DFT (r2SCAN) run on Ca3O12Ru2Tc2 (P1) finished: E_form = -2.0 eV/atom
r²SCAN+U run on La2AlCrO6 (R-3) finished: E_form = -3.4 eV/atom
r²SCAN+U run on Li2Ni3O8Ru (Pm) finished: E_form = -1.3 eV/atom
DFT (PBE) run on CeGa6Pd (P4/mmm) finished: E_form = -0.5 eV/atom
DFT (r2SCAN) run on As2Au15Ba2 (C2/m), no spin finished: E_form = -0.3 eV/atom
DFT (r2SCAN) run on As2Pd3Rh3Sb (P-62m) finished: E_form = -0.5 eV/atom
HSEsol run on Li3AsSe3 (R3m) finished: E_form = -0.9 eV/atom
hybrid DFT (HSE06) run on LaN3Zn3 (P63/mmc) finished: E_form = -0.4 eV/atom